Simulation summary

a 6-atom In cluster on α-cristobalite SiO2(101) with 2.4 OSiMe3 and 2.4 OH per nm², lowest form found, unreacted with the surface by PBEsol (remark: the same calculation in r2SCAN+rVV10 missed its lab check; may include a change of the surface itself; includes a change of depth between the clusters) -> energy to split into supported clusters of 4 and 2 atoms 2.99 eV
cluster of 6 Mn atoms on Si(111) with each top Si atom bonded to one CH3, best structure from the search, no reaction with the substrate by HSE06+D3(BJ)//r2SCAN+rVV10 (remark: the same calculation in r2SCAN+rVV10 missed its lab check; may include a change of the surface itself; includes a change of depth between the clusters; another search's cluster is lower in this method; rests on an intact structure that is metastable against reacting with the surface; its magnetic state differs between methods) -> energy to split into supported clusters of 4 and 2 atoms 2.27 eV